First-principles data

* TaAsP (C2/m): GGA-PBEsol heat of formation -0.64 eV atom⁻¹
* Ru2LaSi2 (I4/mmm), neutral missing Ru atom, 25-atom supercell, elemental reference states: PET-OMAD-S (machine-learned potential) defect formation energy 2.40 eV
* L12 Pt3Ag (Pm-3m): PET-OMAD-S (machine-learned potential) bulk modulus B_0 219 GPa
* MgTaNbO6 (P-421m), (100) surface, 9.5 Å film: HSE theoretical min. direct gap 4.388 eV